| crystal | case | functional | remark | result |
|---|---|---|---|---|
| diamond (Fd-3m) with Ge on 1.56% of the C sites (2.8×10²¹ cm⁻³) | periodic array of neutral dopants, at the undoped r2SCAN lattice, no spin-orbit coupling | r2SCAN | not checked against measurements | doping-induced shift of the lowest level of the split conduction band edge -0.062 eV; spectral weight of the lowest level formed by splitting of the conduction band edge Ec 51 %; conduction band edge shift ΔEc on doping (second-lowest split level) 0.030 eV; fraction of conduction-band-edge spectral weight in the second lowest of the split levels 45 % |
| Be-doped 4H-SiC (P6₃mc, 1.3×10²¹ cm⁻³, 2.78% of Si sites substituted) | periodic array of neutral dopants, site beside 4 C (hexagonal), at the undoped r2SCAN lattice, site symmetry 3m, no spin-orbit coupling | r2SCAN | not checked against measurements; another form is close in energy, and other methods may prefer it | shift upon doping of the lowest component of the split minority-spin CBM 0.100 eV; spectral weight, lowest split CBM level (minority spin) 82 %; change in energy with doping of the next-to-lowest level split from the bottom of the conduction band, for minority spin 0.329 eV; 2nd-lowest Ec sublevel spectral weight (minority spin) 17 % |
| Se-substituted AlAs (F-43m, 1.56% Se occupancy on the As site, 3.4×10²⁰ cm⁻³) | periodic array of neutral dopants, at the undoped r2SCAN lattice, no spin-orbit coupling | LAK on r2SCAN geometries | not checked against measurements | doping-induced shift of the lowest level of the split conduction band edge -0.081 eV; spectral weight of the lowest level formed by splitting of the conduction band edge Ec 32 %; conduction band edge shift ΔEc on doping (second-lowest split level) -0.001 eV; fraction of conduction-band-edge spectral weight in the second lowest of the split levels 67 % |
| InGaZnO4 (R3m) containing 1.4×10²¹ cm⁻³ of Se_Ga defects (11.1% of Ga sites) | crystal with Ga and Zn in separate layers, periodic array of neutral dopants, at the undoped r2SCAN lattice, site symmetry m, no spin-orbit coupling | TASK on r2SCAN geometries | not checked against measurements; another form is close in energy, and other methods may prefer it | shift upon doping of the lowest component of the split minority-spin CBM -2.719 eV; spectral weight, lowest split CBM level (minority spin) 10 %; change in energy with doping of the next-to-lowest level split from the bottom of the conduction band, for minority spin 0.350 eV; 2nd-lowest Ec sublevel spectral weight (minority spin) 83 % |